Calculated properties

Compound  Symmetry  Method  Theoretical G0W0+SOC direct band gap [eV]  Theoretical direct QP gap minus fundamental QP gap (G_0W_0, SOC included) [eV]
InSbS3  Pnma, #62  G0W0 from r2SCAN (with r2SCAN's spin-orbit coupling added)  2.30  0.15